Relaxed structures from a DFT study of interstitial O near the interface of amorphous HfO2 on amorphous InGaZn4O7

They can include metastable forms and reference structures, such as a clean host or a free molecule. Learned potentials proposed many of the starting structures, and made any amorphous part.

A periodic cell (Ga11Hf40In11O158Zn44, charge +2, net moment 2 μB), relaxed in HSE06:
264
Lattice="11 0 0 0 11 0 0 0 26.5684" pbc="T T T"
O 4.251 8.814 0.339
O 0.206 7.346 0.607
O 3.047 6.553 0.664
In 1.236 2.688 0.815
Zn 10.874 10.97 0.823
Zn 2.195 8.353 0.851
O 9.585 9.535 0.871
O 1.658 10.143 0.952
Zn 7.288 7.188 1.12
O 6.621 9.055 1.086
Zn 3.164 0.319 1.324
O 6.131 5.602 1.296
O 5.111 0.242 1.421
Zn 5.806 2.059 1.435
O 1.372 4.623 1.449
In 7.874 10.608 1.588
O 10.681 1.661 1.921
Zn 4.216 5.471 1.882
Zn 4.975 9.395 2.144
O 7.616 1.621 2.195
Zn 10.184 7.995 2.21
O 2.465 1.812 2.33
O 5.019 3.575 2.473
O 8.807 4.196 2.643
Ga 9.161 2.435 2.727
Zn 6.807 4.469 2.728
O 8.47 7.225 2.751
O 5.059 7.465 3.126
Zn 1.413 5.208 3.237
Zn 0.848 1.662 3.647
O 3.334 5.533 3.701
O 0.065 6.489 3.744
O 6.066 7.281 3.748
O 7.635 10.274 3.715
In 3.562 2.997 3.759
O 10.319 9.165 3.919
O 4.321 10.071 3.862
In 9.024 5.656 4.153
O 1.607 3.446 4.342
Zn 8.258 8.53 4.325
Zn 5.923 0.077 4.372
O 9.841 1.818 4.407
Zn 9.477 10.897 4.515
O 7.035 4.785 4.649
O 2.253 8.229 4.618
Ga 0.416 7.965 4.815
O 4.984 1.922 4.923
O 1.636 0.359 4.973
Ga 2.915 9.946 5.038
Ga 3.331 6.722 5.137
Zn 6.283 3.26 5.507
O 8.228 7.128 5.646
Zn 0.928 4.506 5.887
O 9.968 4.858 5.885
O 4.893 7.199 5.958
Zn 9.517 2.94 6.091
Zn 6.487 6.024 6.186
O 9.005 10.484 6.304
O 6.067 10.767 6.346
O 2.263 5.861 6.443
Ga 1.293 1.252 6.568
O 0.072 7.833 6.603
O 7.724 2.365 6.742
Zn 4.681 1.156 6.756
Zn 5.321 8.922 6.828
O 3.433 9.69 6.803
O 0.415 2.834 6.888
O 5.324 4.381 6.912
Ga 7.669 0.464 7.026
In 9.422 6.534 7.329
Zn 10.263 9.513 7.407
O 2.898 1.213 7.46
O 0.407 0.112 7.716
Zn 3.729 5.146 7.668
Zn 1.66 7.269 7.922
O 7.616 5.47 7.974
In 6.591 3.568 8.441
O 6.338 8.263 8.383
Ga 2.623 10.393 8.428
O 5.296 1.918 8.481
Zn 0.662 3.822 8.685
O 10.852 5.634 8.677
O 7.672 0.203 8.814
O 9.409 8.319 8.761
O 3.43 6.781 8.924
O 1.505 8.952 8.89
O 2.603 4.064 8.972
Zn 3.354 2.267 9.199
Ga 0.291 0.871 9.415
Zn 4.596 8.27 9.49
In 6.741 6.401 9.626
O 4.172 10.164 9.578
Zn 5.711 0.453 9.665
O 10.713 2.538 9.764
In 7.712 9.28 9.815
O 2.068 0.679 9.858
O 5.35 4.842 10.013
O 10.13 10.843 10.346
O 7.383 3.096 10.41
Ga 10.324 5.899 10.425
In 10.967 8.926 10.356
Zn 8.23 1.308 10.456
In 3.315 5.421 10.54
O 8.473 6.089 10.829
O 6.055 7.929 10.867
O 4.105 2.038 11.029
O 0.549 7.084 11.081
O 6.907 10.922 11.13
Zn 5.59 3.296 11.378
O 8.958 8.837 11.49
In 3.318 10.922 11.521
Zn 8.46 4.247 11.621
Zn 10.798 2.59 11.734
O 10.453 4.521 11.662
O 1.575 9.756 11.947
O 2.296 4.545 12.13
O 3.723 6.86 12.108
Zn 2.078 7.917 12.191
Zn 9.418 10.607 12.224
O 9.101 1.585 12.273
Zn 2.781 2.612 12.414
Zn 8.321 7.353 12.538
Ga 5.174 7.918 12.581
O 4.694 9.697 12.584
O 1.029 1.811 12.974
Zn 6.346 10.767 12.964
Zn 0.538 5.438 13.072
O 5.154 3.997 13.166
O 3.748 0.924 13.439
O 6.564 7.021 13.424
O 8.198 4.098 13.543
Zn 3.489 5.082 13.654
Zn 1.039 10.853 13.7
O 6.558 1.611 13.776
Ga 8.285 2.269 13.837
O 1.393 7.105 13.8
O 9.576 6.645 13.871
O 10.196 9.968 13.871
Zn 6.508 5.075 13.965
Zn 10.756 8.123 14.33
O 7.149 9.589 14.308
O 2.97 3.172 14.426
O 10.93 4.26 14.641
Zn 4.072 10.251 14.607
Hf 4.824 2.222 14.678
O 4.519 8.193 14.741
O 2.186 9.726 14.902
Hf 1.14 2.685 14.977
O 9.308 1.526 15.167
Hf 9.295 5.27 15.359
Hf 2.579 7.712 15.434
Hf 8.74 10.333 15.364
O 3.107 5.753 15.453
Hf 6.508 7.844 15.527
O 0.977 0.861 15.61
O 7.277 5.896 15.608
O 4.779 0.68 16.015
O 5.107 3.762 16.036
O 8.483 8.348 16.104
O 8.212 3.774 16.228
O 0.647 7.972 16.173
O 7.551 0.468 16.556
O 10.243 10.022 16.622
O 1.821 3.314 16.817
Hf 1.31 10.283 16.868
O 5.398 6.572 17.026
O 5.886 9.102 17.02
Hf 3.393 4.61 17.105
O 9.843 6.048 17.146
Hf 8.75 2.077 17.193
O 2.909 8.765 17.204
Hf 6.599 4.718 17.359
Hf 10.078 8.069 17.445
Hf 5.858 0.066 17.655
O 1.939 0.702 18.096
O 10.248 3.523 18.071
Hf 4.489 7.939 18.188
O 10.155 1.053 18.299
O 7.252 2.838 18.308
O 2.987 6.216 18.306
Hf 0.914 2.315 18.512
O 4.888 4.257 18.495
O 7.683 5.778 18.724
O 0.304 9.424 18.657
O 8.752 8.678 18.926
O 7.487 0.261 19.024
O 4.721 9.896 18.96
O 5.093 1.505 19.217
O 2.326 3.802 19.23
Hf 9.535 5.1 19.17
O 0.354 6.91 19.404
Hf 9.374 10.622 19.554
O 5.686 7.485 19.853
Hf 1.905 5.71 20.042
Hf 4.19 3.241 20.085
Hf 7.203 1.988 20.265
Hf 7.687 7.758 20.337
O 8.627 3.648 20.38
Hf 1.058 8.761 20.36
O 0.625 2.018 20.534
Hf 4.335 10.991 20.533
O 2.802 7.61 20.584
O 2.391 10.305 20.586
O 10.939 4.699 20.737
O 8.976 1.134 20.836
O 8.99 6.426 20.917
O 5.908 3.411 21.104
O 10.883 10.35 21.068
O 3.316 1.674 21.187
O 3.62 5.064 21.161
O 8.386 9.528 21.308
O 6.154 0.534 21.424
Hf 9.99 2.746 21.556
Hf 4.704 7.446 21.654
Hf 1.57 0.711 21.823
O 4.693 9.492 21.905
O 10.944 8.015 22.127
O 6.706 8.068 22.234
O 1.438 6.019 22.319
Hf 10.286 5.905 22.379
O 5.759 5.932 22.648
O 7.89 2.56 22.683
Hf 6.523 10.129 22.746
Hf 9.865 9.91 22.847
O 10.847 1.217 22.943
Hf 6.587 4.114 22.915
O 1.871 3.418 23.056
Hf 3.085 4.853 23.129
O 1.597 9.781 23.07
O 10.348 3.975 23.189
O 8.322 5.56 23.431
O 3.585 7.345 23.355
Hf 1.552 7.763 23.488
O 8.257 10.932 23.548
O 4.683 3.567 23.62
O 2.321 1.072 23.799
O 8.815 8.358 23.873
Hf 7.141 7.109 24.094
O 5.689 0.568 24.228
Hf 0.573 2.577 24.422
Hf 7.784 1.579 24.626
O 0.027 6.788 24.587
O 5.826 8.82 24.63
Hf 3.977 2.049 24.82
O 10.758 9.757 24.803
O 7.203 3.648 24.922
Zn 9.16 4.208 24.868
O 2.583 5.815 24.889
Hf 1.757 10.538 25.045
O 9.535 2.192 25.094
O 5.631 6.185 25.264
O 2.22 8.502 25.295
Hf 4.057 7.352 25.471
O 2.4 3.007 25.649
Hf 9.846 8.172 25.683
O 3.62 0.2 25.811
O 0.008 4.176 25.779
O 0.73 1.07 25.968
O 8.2 7.069 25.966
Hf 5.544 10.325 26.016
O 7.312 0.352 26.244
Zn 5.975 4.481 26.208
O 5.134 2.697 26.306
Hf 1.157 5.726 26.324

A periodic cell (Ga11Hf40In11O158Zn44, charge +2, net moment 2 μB), relaxed in HSE06:
264
Lattice="11 0 0 0 11 0 0 0 26.5684" pbc="T T T"
O 4.35 8.754 0.365
O 0.152 7.269 0.591
O 3.059 6.542 0.672
In 1.398 2.58 0.836
O 6.78 9.039 0.837
Zn 2.396 8.412 0.927
O 9.675 9.543 0.861
Zn 0.065 10.89 0.956
Zn 7.352 7.152 1.079
O 6.169 5.593 1.294
O 5.109 0.187 1.436
Zn 5.834 1.987 1.429
O 1.449 4.547 1.443
O 1.718 10.036 1.513
In 7.962 10.593 1.544
Zn 4.258 5.484 1.842
Zn 3.239 0.088 2.037
O 10.761 1.657 1.963
Zn 10.185 7.976 2.186
Zn 5.416 9.412 2.236
O 7.677 1.534 2.288
O 2.536 1.85 2.475
O 5.081 3.546 2.456
O 8.82 4.149 2.698
Zn 6.84 4.43 2.716
Ga 9.215 2.392 2.767
O 8.464 7.258 2.75
O 5.059 7.549 3.143
Zn 1.413 5.203 3.203
O 7.053 9.964 3.483
Zn 0.897 1.809 3.678
O 3.37 5.519 3.694
O 0.059 6.458 3.728
O 6.042 7.14 3.695
In 3.61 3.161 3.798
O 4.041 10.288 3.793
O 10.295 9.144 3.932
In 8.981 5.709 4.14
Zn 5.763 0.149 4.354
O 1.631 3.52 4.409
Zn 8.218 8.708 4.434
O 9.915 1.831 4.472
O 2.219 8.201 4.633
O 7.021 4.806 4.653
Zn 10.143 10.907 4.737
Ga 0.387 7.911 4.807
O 4.96 1.982 4.948
O 1.333 0.266 5.039
Ga 3.326 6.722 5.134
Ga 2.776 9.941 5.067
Zn 6.31 3.274 5.516
O 8.196 7.171 5.65
Zn 0.887 4.575 5.908
O 9.928 4.902 5.884
O 4.884 7.222 5.936
Zn 9.493 2.99 6.104
O 8.883 10.33 6.086
Zn 6.474 6.048 6.18
O 6.005 10.781 6.315
O 2.253 5.894 6.451
Ga 1.185 1.294 6.616
O 0.033 7.84 6.596
Zn 4.639 1.193 6.747
O 7.718 2.337 6.713
Zn 5.298 8.932 6.816
O 3.387 9.672 6.794
Ga 7.661 0.424 6.925
O 0.391 2.913 6.919
O 5.294 4.396 6.909
In 9.38 6.542 7.326
O 2.825 1.18 7.413
Zn 10.176 9.51 7.395
O 0.102 0.241 7.669
Zn 3.702 5.166 7.677
Zn 1.633 7.315 7.91
O 7.584 5.471 7.977
In 6.543 3.579 8.444
O 6.301 8.27 8.378
Ga 2.64 10.398 8.426
O 5.231 1.93 8.472
O 7.672 0.183 8.727
Zn 0.627 3.856 8.716
O 10.815 5.659 8.68
O 9.366 8.333 8.755
O 1.405 9.043 8.806
O 3.38 6.816 8.931
O 2.579 4.079 8.977
Zn 3.301 2.275 9.198
Ga 0.226 0.893 9.404
Zn 4.585 8.271 9.508
Zn 5.718 0.454 9.605
In 6.723 6.406 9.634
O 4.156 10.175 9.573
O 2.018 0.69 9.801
O 10.677 2.564 9.787
In 7.685 9.286 9.81
O 5.322 4.849 10.007
Zn 8.242 1.308 10.416
O 7.356 3.087 10.391
Ga 10.305 5.925 10.433
In 10.938 8.959 10.353
O 10.082 10.868 10.358
In 3.29 5.443 10.545
O 8.453 6.094 10.832
O 6.048 7.941 10.871
O 4.059 2.043 11.023
O 0.546 7.119 11.044
O 6.897 10.942 11.079
Zn 5.565 3.289 11.375
O 8.942 8.846 11.488
In 3.31 10.947 11.518
Zn 8.443 4.245 11.61
O 10.441 4.544 11.664
Zn 10.771 2.606 11.753
O 1.568 9.778 11.916
O 2.281 4.565 12.136
O 3.709 6.895 12.082
Zn 2.059 7.938 12.186
Zn 9.394 10.617 12.239
O 9.074 1.594 12.27
Zn 2.756 2.628 12.42
Zn 8.31 7.364 12.546
Ga 5.158 7.935 12.603
O 4.698 9.723 12.564
Zn 6.352 10.778 12.935
O 1.012 1.819 12.971
Zn 0.522 5.446 13.085
O 5.138 4.003 13.155
O 3.726 0.932 13.437
O 6.556 7.02 13.42
O 8.181 4.1 13.53
Zn 3.475 5.078 13.663
Zn 1.033 10.861 13.701
O 6.541 1.615 13.759
Ga 8.269 2.274 13.842
O 1.387 7.114 13.789
O 9.575 6.646 13.866
O 10.198 9.97 13.865
Zn 6.496 5.075 13.963
Zn 10.749 8.124 14.338
O 7.163 9.595 14.276
O 2.956 3.176 14.424
O 10.917 4.261 14.638
Zn 4.068 10.261 14.601
Hf 4.812 2.225 14.676
O 4.52 8.198 14.705
O 2.184 9.725 14.887
Hf 1.125 2.686 14.981
O 9.308 1.529 15.16
Hf 9.287 5.273 15.363
Hf 2.577 7.718 15.431
Hf 8.74 10.334 15.36
O 3.102 5.759 15.451
Hf 6.507 7.845 15.526
O 0.975 0.856 15.599
O 7.274 5.895 15.604
O 4.774 0.683 16.007
O 5.103 3.767 16.025
O 8.482 8.349 16.094
O 8.208 3.769 16.218
O 0.65 7.968 16.169
O 7.545 0.474 16.537
O 10.245 10.018 16.616
O 1.813 3.319 16.809
Hf 1.312 10.287 16.87
O 5.4 6.584 17.016
O 5.881 9.109 17.001
Hf 3.388 4.613 17.109
O 9.841 6.051 17.144
Hf 8.747 2.075 17.197
O 2.915 8.773 17.192
Hf 6.601 4.717 17.359
Hf 10.082 8.069 17.449
Hf 5.861 0.07 17.649
O 1.94 0.714 18.08
O 10.249 3.524 18.059
Hf 4.486 7.935 18.194
O 10.161 1.054 18.291
O 7.256 2.851 18.308
O 2.993 6.222 18.296
Hf 0.913 2.323 18.509
O 4.891 4.26 18.485
O 7.686 5.777 18.724
O 0.307 9.426 18.657
O 8.748 8.68 18.914
O 7.507 0.277 19.002
O 4.74 9.893 18.955
O 5.107 1.503 19.207
O 2.335 3.81 19.211
Hf 9.539 5.095 19.177
O 0.369 6.917 19.399
Hf 9.385 10.618 19.552
O 5.687 7.474 19.848
Hf 1.91 5.71 20.049
Hf 4.199 3.246 20.084
Hf 7.214 1.984 20.27
Hf 7.689 7.747 20.329
O 8.645 3.64 20.374
Hf 1.078 8.761 20.364
O 0.627 2.025 20.526
O 2.402 10.317 20.538
Hf 4.35 10.992 20.525
O 2.828 7.61 20.555
O 10.953 4.7 20.736
O 8.987 1.124 20.838
O 9.011 6.43 20.905
O 5.92 3.414 21.096
O 10.898 10.349 21.066
O 3.323 1.68 21.164
O 3.618 5.046 21.163
O 8.392 9.522 21.293
O 6.168 0.529 21.418
Hf 9.995 2.74 21.572
Hf 4.707 7.446 21.658
Hf 1.579 0.712 21.793
O 4.705 9.493 21.893
O 10.96 8.023 22.129
O 6.715 8.053 22.216
O 1.455 6.037 22.311
Hf 10.298 5.903 22.385
O 7.902 2.557 22.671
O 5.743 5.921 22.654
Hf 9.857 9.896 22.833
Hf 6.528 10.119 22.751
O 10.869 1.202 22.943
Hf 6.594 4.108 22.916
O 1.714 9.758 23.011
O 1.846 3.443 23.066
Hf 3.093 4.843 23.143
O 10.347 3.971 23.194
O 8.313 5.55 23.39
O 3.585 7.355 23.359
Hf 1.549 7.763 23.514
O 4.689 3.54 23.622
O 8.268 10.919 23.558
O 2.345 1.101 23.747
O 8.807 8.354 23.867
Hf 7.15 7.094 24.086
O 5.729 0.576 24.215
Hf 0.595 2.559 24.444
Hf 7.809 1.574 24.632
O 0.022 6.755 24.562
O 5.829 8.815 24.587
O 10.837 9.668 24.716
Hf 4.037 1.988 24.829
O 7.238 3.644 24.922
Zn 9.189 4.206 24.879
O 2.583 5.818 24.893
Hf 1.837 10.536 24.942
O 9.575 2.164 25.096
O 5.644 6.169 25.267
O 2.233 8.518 25.344
Hf 4.077 7.346 25.468
O 2.431 2.956 25.64
O 3.649 0.103 25.721
Hf 9.874 8.138 25.665
O 0.038 4.159 25.77
O 8.256 6.978 25.923
O 0.812 0.958 26.012
Hf 5.553 10.293 26.025
Zn 6 4.464 26.207
O 7.29 0.436 26.278
O 5.165 2.678 26.314
Hf 1.171 5.701 26.351

A periodic cell (Ga11Hf40In11O158Zn44, charge +1, net moment 1 μB), relaxed in HSE06:
264
Lattice="11 0 0 0 11 0 0 0 26.5684" pbc="T T T"
O 4.324 8.754 0.287
O 0.166 7.31 0.582
O 3.022 6.57 0.689
O 9.663 9.559 0.819
In 1.425 2.577 0.854
Zn 2.28 8.395 0.891
O 6.747 9.03 0.951
Zn 0.051 10.906 0.958
Zn 7.327 7.136 1.089
O 6.157 5.574 1.291
O 5.153 0.149 1.434
O 1.362 4.55 1.442
O 1.752 10.082 1.433
Zn 5.815 1.991 1.46
In 7.936 10.61 1.522
O 10.789 1.658 1.946
Zn 3.27 0.109 2.044
Zn 4.329 5.789 2.005
O 7.708 1.595 2.133
Zn 5.157 9.256 2.107
Zn 10.207 8.032 2.201
O 2.555 1.845 2.459
O 5.168 3.475 2.552
O 8.861 4.186 2.627
Ga 9.227 2.425 2.699
Zn 6.852 4.453 2.743
O 8.513 7.193 2.698
O 5.004 7.555 3.035
Zn 1.409 5.17 3.221
Zn 0.862 1.696 3.711
O 3.354 5.471 3.726
O 6.07 7.284 3.743
O 7.553 10.248 3.666
In 3.616 3.135 3.801
O 0.099 6.475 3.751
O 4.147 10.278 3.78
O 10.367 9.187 3.857
In 9.066 5.656 4.131
Zn 7.932 8.419 4.184
Zn 5.86 0.104 4.339
O 9.822 1.782 4.401
O 1.612 3.471 4.39
Zn 9.428 10.817 4.476
O 2.263 8.227 4.636
O 7.126 4.729 4.672
Ga 0.408 7.984 4.787
O 1.57 0.346 5.022
O 4.972 1.937 4.965
Ga 3.361 6.736 5.109
Ga 2.865 9.961 5.064
Zn 6.305 3.24 5.496
O 8.223 7.127 5.611
Zn 0.927 4.532 5.908
O 9.974 4.863 5.89
O 4.885 7.199 5.997
Zn 9.506 2.935 6.054
Zn 6.486 6.023 6.09
O 9.013 10.541 6.304
O 6.051 10.762 6.321
O 2.275 5.889 6.438
Ga 1.263 1.256 6.599
O 0.068 7.852 6.587
Zn 4.666 1.167 6.762
O 7.721 2.37 6.762
Zn 5.32 8.924 6.828
O 3.417 9.684 6.816
O 0.392 2.837 6.905
O 5.321 4.388 6.891
Ga 7.649 0.472 7.016
In 9.41 6.535 7.302
Zn 10.235 9.522 7.376
O 2.882 1.212 7.48
Zn 3.739 5.169 7.653
O 0.417 0.091 7.756
Zn 1.707 7.328 7.852
O 7.611 5.48 7.975
In 6.593 3.581 8.417
O 6.335 8.29 8.395
Ga 2.607 10.409 8.437
O 5.285 1.933 8.485
Zn 0.636 3.827 8.685
O 10.794 5.615 8.682
O 7.651 0.209 8.809
O 9.402 8.333 8.752
O 3.441 6.795 8.92
O 1.528 8.943 8.916
O 2.587 4.079 8.962
Zn 3.344 2.285 9.2
Ga 0.282 0.872 9.44
Zn 4.587 8.289 9.492
In 6.724 6.411 9.609
O 4.164 10.182 9.586
Zn 5.703 0.466 9.661
O 10.697 2.537 9.777
In 7.703 9.291 9.812
O 2.058 0.694 9.883
O 5.335 4.852 10.01
In 10.946 8.915 10.328
O 7.37 3.104 10.405
Ga 10.292 5.898 10.423
O 10.117 10.837 10.357
Zn 8.217 1.318 10.453
In 3.298 5.434 10.526
O 8.444 6.094 10.839
O 6.037 7.927 10.869
O 4.093 2.054 11.032
O 0.516 7.084 11.092
O 6.897 10.932 11.131
Zn 5.577 3.315 11.365
O 8.937 8.836 11.489
In 3.309 10.928 11.526
Zn 8.435 4.252 11.624
Zn 10.778 2.598 11.742
O 10.427 4.525 11.668
O 1.567 9.763 11.955
O 2.278 4.557 12.121
O 3.703 6.862 12.116
Zn 2.055 7.922 12.188
Zn 9.404 10.603 12.223
O 9.086 1.586 12.279
Zn 2.767 2.624 12.406
Zn 8.301 7.351 12.536
Ga 5.16 7.919 12.577
O 4.685 9.7 12.588
O 1.019 1.818 12.97
Zn 6.335 10.773 12.964
Zn 0.523 5.448 13.063
O 5.143 4.005 13.164
O 3.74 0.926 13.442
O 6.545 7.025 13.431
O 8.183 4.101 13.549
Zn 3.475 5.096 13.642
Zn 1.03 10.852 13.695
O 6.547 1.616 13.782
Ga 8.274 2.272 13.844
O 1.379 7.111 13.803
O 9.558 6.649 13.874
O 10.183 9.972 13.873
Zn 6.492 5.077 13.976
Zn 10.739 8.124 14.332
O 7.14 9.595 14.307
O 2.958 3.18 14.416
O 10.919 4.265 14.636
Zn 4.061 10.256 14.611
Hf 4.812 2.231 14.676
O 4.505 8.201 14.75
O 2.176 9.728 14.904
Hf 1.128 2.689 14.969
O 9.302 1.536 15.174
Hf 9.284 5.269 15.359
O 3.099 5.758 15.449
Hf 2.567 7.716 15.438
Hf 8.73 10.34 15.365
Hf 6.497 7.851 15.529
O 0.967 0.862 15.598
O 7.269 5.902 15.614
O 4.765 0.692 16.018
O 5.103 3.771 16.036
O 8.474 8.355 16.102
O 8.2 3.777 16.233
O 0.635 7.979 16.172
O 7.533 0.482 16.543
O 10.229 10.027 16.625
O 1.813 3.32 16.804
Hf 1.298 10.29 16.866
O 5.391 6.582 17.028
O 5.877 9.112 17.018
Hf 3.384 4.617 17.106
O 9.831 6.052 17.143
Hf 8.732 2.081 17.209
O 2.896 8.775 17.208
Hf 6.594 4.73 17.368
Hf 10.07 8.071 17.451
Hf 5.849 0.078 17.654
O 1.931 0.715 18.078
O 10.245 3.532 18.063
Hf 4.475 7.943 18.194
O 10.152 1.061 18.295
O 7.247 2.868 18.322
O 2.977 6.224 18.295
Hf 0.908 2.327 18.502
O 4.883 4.271 18.492
O 7.681 5.807 18.739
O 0.292 9.43 18.658
O 8.734 8.686 18.915
O 7.5 0.297 19.003
O 4.732 9.898 18.963
O 5.092 1.509 19.209
O 2.325 3.813 19.209
Hf 9.54 5.107 19.178
O 0.348 6.917 19.386
Hf 9.37 10.624 19.55
O 5.659 7.465 19.849
Hf 1.893 5.713 20.047
Hf 4.186 3.251 20.084
Hf 7.205 1.997 20.287
Hf 7.671 7.731 20.313
O 8.642 3.652 20.374
Hf 1.066 8.771 20.36
O 0.626 2.031 20.52
O 2.392 10.324 20.539
Hf 4.342 10.997 20.532
O 2.804 7.61 20.566
O 10.951 4.708 20.732
O 8.982 1.134 20.838
O 9.002 6.433 20.914
O 5.903 3.428 21.098
O 10.887 10.36 21.059
O 3.316 1.685 21.169
O 3.593 5.047 21.168
O 8.371 9.527 21.287
O 6.159 0.531 21.414
Hf 9.998 2.749 21.561
Hf 4.691 7.446 21.664
Hf 1.572 0.721 21.799
O 4.697 9.491 21.896
O 10.946 8.035 22.112
O 6.707 8.042 22.196
O 1.431 6.039 22.32
Hf 10.278 5.909 22.4
O 7.87 2.566 22.657
O 5.724 5.929 22.659
Hf 6.542 10.104 22.734
Hf 9.849 9.91 22.825
O 10.856 1.209 22.938
Hf 6.568 4.118 22.927
O 1.704 9.772 23.006
O 1.81 3.432 23.052
Hf 3.051 4.834 23.143
O 10.318 3.977 23.181
O 8.295 5.554 23.403
O 3.559 7.342 23.366
Hf 1.523 7.781 23.503
O 8.261 10.94 23.529
O 4.66 3.551 23.621
O 2.34 1.101 23.748
O 8.795 8.37 23.855
Hf 7.136 7.11 24.093
O 5.709 0.598 24.2
Hf 0.565 2.561 24.455
O 10.998 6.772 24.547
Hf 7.78 1.577 24.617
O 5.883 8.85 24.558
O 10.828 9.678 24.697
Hf 4.026 1.993 24.829
O 7.198 3.644 24.922
Zn 9.154 4.211 24.875
O 2.562 5.788 24.914
Hf 1.829 10.546 24.95
O 9.546 2.173 25.085
O 5.631 6.181 25.272
O 2.205 8.518 25.326
Hf 4.025 7.302 25.473
O 2.406 2.965 25.633
O 3.646 0.115 25.72
O -0.001 4.182 25.736
Hf 9.857 8.164 25.664
O 8.234 7.014 25.923
O 0.79 0.97 25.99
Hf 5.546 10.301 26
O 7.305 0.369 26.213
Zn 5.955 4.454 26.236
O 5.142 2.658 26.324
Hf 1.137 5.693 26.365
